1. inward diffusion of O at the N-terminated ε-TaN(10-11) surface, 1.2 O atoms/nm², from its most stable site up to 2.15 Å deep to that 2.15 to 4.3 Å deep: rev-vdW-DF2 (remark: not checked against measurements; metastable, as a structure with a displaced host atom lies lower; a lower minimum on the outer side makes the barrier from there higher; the saddle leads to a state with a displaced host atom; not the effective barrier, as the route passes a lower minimum that would trap the atom) energy of the saddle point relative to the starting site (without zero-point energy) 1.50 eV
2. outward hopping of O at the Al termination of NiAl(100), 10.6 oxygen adatoms per square nanometer (7 per cell), all left on the surface but the most weakly bound, which reaches its best buried site no deeper than 2.15 Å from its best site 2.15 to 4.3 Å down: RPBE on rescaled rev-vdW-DF2 geometries (remark: not checked against measurements; the layer reconstructs the surface, and other reconstructions may be lower; a whole plane shifted sideways, so it may depend on the slab's size; metastable, as a structure with another adatom moved lies lower; the saddle leads to a state with a displaced host atom; not the effective barrier, as the route passes a lower minimum that would trap the atom) energy of the saddle point relative to the starting site (without zero-point energy) 0.04 eV
3. inward diffusion of N at the Al/Rh-terminated RhAl(110) surface, the most weakly bound atom of an adsorbed layer of 5.3 N atoms/nm² (4 per cell), with the others left on the surface, from its most stable site up to 2.15 Å deep to that 2.15 to 4.3 Å deep: rev-vdW-DF2 (remark: not checked against measurements; not the effective barrier, as the route passes a lower minimum that would trap the atom) energy of the saddle point relative to the starting site (without zero-point energy) 1.76 eV
4. inward migration of O at the NiSi2(111) surface with Si termination, weakest-bound atom of a 5.9 atoms/nm² O adlayer (3 per supercell), from its preferred adsorption site to its preferred subsurface site in the top 2.58 Å, others still adsorbed: RPBE on rescaled rev-vdW-DF2 geometries (remark: not checked against measurements; the layer reconstructs the surface, and other reconstructions may be lower; metastable, as a structure with a displaced host atom lies lower; the saddle leads to a state with a displaced host atom; not the effective barrier, as the route passes a lower minimum that would trap the atom) energy of the saddle point relative to the starting site (without zero-point energy) 1.09 eV
5. S diffusion into the stepped Ir(211) surface, 1.4 S/nm², most stable site at depth ≤ 2.15 Å → most stable site at 2.15–4.3 Å depth: BEEF-vdW on rescaled rev-vdW-DF2 geometries (remark: not checked against measurements; a host atom moved far off its site; the saddle leads to a state with a displaced host atom; not the effective barrier, as the route passes a lower minimum that would trap the atom) energy of the saddle point relative to the starting site (without zero-point energy) 2.95 eV
6. H diffusing inward at the Si-terminated hexagonal MoSi2(10-11) surface, 1.4 H/nm², most stable site at depth ≤ 2.15 Å → most stable site at 2.15–4.3 Å depth: BEEF-vdW on rescaled rev-vdW-DF2 geometries (remark: not checked against measurements; not the effective barrier, as the route passes a lower minimum that would trap the atom) energy of the saddle point relative to the starting site (without zero-point energy) 0.49 eV
7. outward Si diffusion at the Al-terminated (110) surface of γ-TiAl, indices of the four-atom cell, 1.5 Si atoms/nm², from its most stable site up to 2.15 Å deep to that on the surface: rev-vdW-DF2 (remark: not checked against measurements; a whole plane shifted sideways, so it may depend on the slab's size; metastable, as a structure with a displaced host atom lies over 1 eV lower; a lower route may have been missed; the saddle leads to a state with a displaced host atom; not the effective barrier, as the route passes a lower minimum that would trap the atom) energy of the saddle point relative to the starting site (without zero-point energy) 0.00 eV
8. N out-diffusion at the Si-terminated tetragonal WSi2(112) surface, 1.2 N nm⁻², initial state: lowest-energy site 2.15–4.3 Å deep, final state: lowest-energy site ≤ 2.15 Å deep: rev-vdW-DF2 (remark: not checked against measurements; not the effective barrier, as the route passes a lower minimum that would trap the atom) energy of the saddle point relative to the starting site (without zero-point energy) 0.42 eV